{"formula": "(001)-oriented Nb₂Se surface", "sg": "C2/m", "case": "Nb termination above Se", "xc": "r2SCAN", "direction-averaged surface stress (tensile positive) [N/m]": -0.9}
{"formula": "anatase TiO2", "sg": "I41/amd", "case": "Ta on Ti's site", "xc": "HSE06", "E_CBM - E(+1/0) [eV]": 0.00}
{"formula": "MnCu4In", "sg": "P63mc", "case": "(0001) surface, ending in 3 Cu over Mn", "xc": "r2SCAN", "work function [eV]": 4.73}
{"formula": "ScV2Ga4", "sg": "I4/mmm", "case": "(101) surface, ending in 2 Ga over V", "xc": "r2SCAN", "Δz of surface Ga (positive away from the slab center) [angstrom]": 0.03}
{"formula": "(001)-oriented La₅CuTi₂O₇S₅ surface", "sg": "Pnma", "case": "S termination above a half-occupied layer of La, LaS and O", "xc": "r2SCAN", "Δz of surface S (positive away from the slab center) [angstrom]": -0.20}
{"formula": "(001)-oriented PbTi₂O₅ surface", "sg": "Pmmn", "case": "Pb termination above 2 O and 2 Ti", "xc": "r2SCAN", "specific surface energy [J/m2]": 0.51}
{"formula": "BiSiSe₃", "sg": "R-3", "xc": "r2SCAN+rVV10", "atomic volume [Å3/atom]": 27.4}
{"formula": "MoO₃", "sg": "Pna2₁", "case": "Mo self-interstitial (Moᵢ)", "xc": "DD-RSH-CAM", "E(+6/+5) - E_VBM [eV]": 2.65, "E_CBM - E(+6/+5) [eV]": 1.25}
{"formula": "(100)-oriented AlH₂P₃O₁₀·2H₂O surface", "sg": "P2/c", "case": "H termination above a half-occupied layer of O, H, H, a half-occupied layer of O and P", "xc": "r2SCAN+rVV10", "Δz of surface H (positive away from the slab center) [angstrom]": -0.75}
{"formula": "MgHgSe₂", "sg": "P-4m2", "case": "Mg-site Cr (Cr_Mg)", "xc": "HSE06", "E(+1/0) - E_VBM [eV]": 0.56, "E_CBM - E(+1/0) [eV]": 0.95}
{"formula": "Ca2SiSe4", "sg": "Pnma", "case": "interstitial Ca", "xc": "r2SCAN+rVV10 with HSE06 band edges", "remark": "further charges may be stable", "zero-phonon line energy E_ZPL for capture of a hole by the defect with charge 0 [eV]": 2.38, "reorganization energy for hole capture by the q = 0 defect [eV]": 0.79, "mean phonon energy E_ph for capture of a hole by the 0 charge state [meV]": 20, "lower limit of the Huang-Rhys parameter for hole capture at q = 0": 40.3, "classical hole capture barrier (q = 0) [eV]": 0.81, "luminescence band maximum for radiative capture of a hole by the defect with charge 0 [eV]": 1.60}
{"formula": "tetragonal SrTiO3", "sg": "I4/mcm", "case": "interstitial O", "xc": "HSE06", "remark": "further charges may be stable; By its imaginary polar vibration the perfect crystal would distort at 0 K, and these numbers are for the undistorted form", "E(0/−2) - E_VBM [eV]": 2.25, "E_CBM - E(0/−2) [eV]": 1.14}
{"formula": "Ra₂SrSe₃", "sg": "P-3m1", "case": "Ra-on-Sr antisite defect (Ra_Sr)", "xc": "DD-RSH-CAM", "remark": "further charges may be stable", "E(+2/0) - E_VBM [eV]": 0.12, "E_CBM - E(+2/0) [eV]": 3.48}
{"formula": "Ca₃Ga₂N₄", "sg": "C2/c", "case": "Ga-site Si (Si_Ga), at the allowed chemical potentials that minimize its formation energy", "xc": "r2SCAN with HSE06 band edges", "energy of formation for net charge +1 with the electron chemical potential at the VBM [eV]": -1.09, "energy of formation for net charge -1 with the electron chemical potential at the VBM [eV]": 4.99}
{"formula": "CuGaTeS", "sg": "Cc", "case": "(110) surface, ending in Te over Ga, from the bulk band edges", "xc": "r2SCAN", "electron affinity χ [eV]": 3.99}
{"formula": "MgSnP2", "sg": "I-42d", "case": "P vacancy", "xc": "r2SCAN with HSE06 band edges", "E(+1/0) - E_VBM [eV]": 0.85, "E_CBM - E(+1/0) [eV]": 1.24, "E(0/−1) - E_VBM [eV]": 1.22, "E_CBM - E(0/−1) [eV]": 0.87}
{"formula": "L12-ordered CrPt₃", "case": "isolated La solute atom", "xc": "r2SCAN", "remark": "it replaces Cr; with a chemical potential of -1.19 eV for the replaced atom", "heat of solution ΔH_sol from the pure element [eV]": -1.87}
{"formula": "(110)-oriented inverse spinel NiAl₂O₄ surface", "sg": "P4₁22", "case": "a half-occupied layer of Al termination above Ni₂Al₂O₆", "xc": "r2SCAN+U", "atom-projected moment m of the Ni atoms closest to the surface [μ_B]": 1.66}
{"formula": "Cs₂HfF₆", "sg": "P-3m1", "case": "F-site Cl (Cl_F), at the allowed chemical potentials that minimize its formation energy", "xc": "r2SCAN with HSE06 band edges", "remark": "further charges may be stable", "energy of formation for net charge +2 with the electron chemical potential at the VBM [eV]": -3.06, "energy of formation for net charge +1 with the electron chemical potential at the VBM [eV]": -1.34, "energy of formation for net charge 0 with the electron chemical potential at the VBM [eV]": 0.55}
{"formula": "(10-13)-oriented GeAsTe₃ surface", "sg": "P-31m", "case": "Te termination above Te, a half-occupied layer of Ge, Te, As, Te and Te", "xc": "r2SCAN+rVV10", "specific surface energy [J/m2]": 0.26}
{"formula": "(11-20)-oriented In₆WO₁₂ surface", "sg": "R-3", "case": "In termination above O, O, In and O, from the bulk band edges", "xc": "HSE06", "ionization potential [eV]": 6.80}
{"formula": "(011)-oriented Sr₃Si₄P₆ surface", "sg": "P2₁/m", "case": "Sr termination above Sr and SiP₂, from the bulk band edges", "xc": "HSE06", "ionization potential [eV]": 4.15}
{"formula": "Cu₂Zn₀.₂₅Mg₀.₇₅SiS₄", "sg": "Pmn2₁", "case": "random substitutional alloy", "xc": "HSE06", "energy of the lowest conduction band near the k-point (0, 0, 0.4) above the valence-band top [eV]": 3.23, "energy of the lowest conduction band near the k-point (0, 0, 0.22) above the valence-band top [eV]": 3.32}
{"formula": "Ag₂.₂₅Cu₀.₇₅AsS₄", "sg": "Pmn2₁", "case": "random substitutional alloy", "xc": "HSE06", "calculated band gap bowing parameter [eV]": 0.40}